Computed values

* Si(111) slab bearing a single chemisorbed OH on every top-layer atom, band of the bend of OH bonded to Si (4 modes per cell) at the reacting site after the step O-H* + SiMe3(NMe2) → O-SiMe3* + HNMe2, cell area 1.2 nm²: r²SCAN+rVV10 (remark: not checked against measurements; an idealized termination; the product may have lower forms) IR intensity per cell from the dynamic dipole normal to the surface 90 km/mol
* hydroxylated monoclinic HfO2(001) (bridging OH density 7.6 nm⁻²), band of the Mo-O stretch of O bonded to Mo (one mode per cell) at the reacting site before the step O-H* + O-MoO2Cl* → (O)2MoO2* + HCl (earlier: MoO2Cl2 binds at O-H and loses Cl as HCl), cell area 1.1 nm²: rev-vdW-DF2 (remark: not checked against measurements) IR intensity per cell from the dynamic dipole normal to the surface 69 km/mol
* OH-terminated α-cristobalite SiO2(101) with 4.9 single Si-OH groups per nm², band of the symmetric Si-C stretch of CH3 bonded to Si (one mode per cell) at the reacting site after the step Hf-O-H* + SiMe3(NMe2) → Hf-O-SiMe3* + HNMe2 (earlier: HfCl4 binds at O-H and loses Cl as HCl, then H2O replaces the grafted group's Cl with OH, releasing HCl (three times)), cell area 1.6 nm²: DFT-PBEsol (remark: not checked against measurements; another conformer than in r2SCAN+rVV10; a dipole slope is far from the other methods'; the product may have lower forms) IR intensity per cell from the dynamic dipole normal to the surface 0.0 km/mol
* OH-terminated amorphous InGaZnO4 (6.9 OH nm⁻²), band of the skeletal bend at Al bonded to two Cl and two O (mixed with the In-O stretch of OH bonded to Al and In; one mode per cell) at the reacting site before the step O-H* + O-AlCl2* → (O)2AlCl* + HCl (earlier: AlCl3 monomer binds at O-H and loses Cl as HCl), cell area 1.2 nm²: r²SCAN+rVV10 (remark: not checked against measurements; one small patch, and a learned potential made the glass; other bonds also changed, which the equation doesn't show; less sure, as it couples to atoms that were held) IR intensity per cell from the dynamic dipole normal to the surface 40 km/mol